First-principles data

At the LDA level, VRu2Si (Fm-3m) (at 2.5 GPa) (remark: not the ground state) shows a volume of 12.4 Å^3/atom.

According to PBEsol, the yttrium palladium germanide Y2PdGe (Amm2, orthorhombic) has a formation enthalpy of -0.93 eV atom⁻¹.

At the PBEsol level, ordered ZnSe0.6S0.2Te0.2 (Cm, monoclinic) (ε_biax = +1% in the (001) plane) (remark: doubtful) shows an orientationally averaged electronic relative permittivity εr,∞ of 7.611 and a direction-averaged n(0) of 2.759.

At the AM05 level, platinum silicide (P4/nmm, tetragonal) shows a mean density of states in a window of roughly ±0.2 eV centred on EF of 0.128 states/eV per atom.